When Ba4SbSe2 [I41/amd] is calculated with r2SCAN+rVV10, the formation energy from the elements is -1.75 eV atom⁻¹.
We ran r2SCAN+rVV10 on Ag2ICl [I-42d] and found that its me* (DOS) is 0.24 m₀, its effective density of states at the conduction band edge at 300 K is 3e+18 per cm³, its energy offset of the second conduction band from the first is 2.67 eV, its effective mass (holes) is 1.5 m₀, its m*_DOS,h is 2.6 m₀ and its valence band effective density of states Nv at 300 K is 1e+20 per cm³.
We ran r2SCAN on tetragonal red copper oxide [I41/amd] and found that its number of electrons in occupied 3d states per Cu atom is 9.6, its Cu 3d-band center vs. VBM (occupied states) is -2.21 eV, its number of electrons in occupied 2p states per O atom is 5.2 and its O 2p-band center vs. VBM (occupied states) is -5.41 eV.
When monoclinic Cr5 P3 Ti1 [P21/m] is calculated with r2SCAN, the number of electrons in occupied 3d states per Ti atom is 2.9, the centroid of the occupied Ti 3d PDOS (EF = 0) is -2.12 eV, the number of electrons in occupied 3d states per Cr atom is 5.2, the centroid of the occupied Cr 3d PDOS (EF = 0) is -2.35 eV, the number of electrons in occupied 3p states per P atom is 3.7 and the centroid of the occupied P 3p PDOS (EF = 0) is -5.04 eV.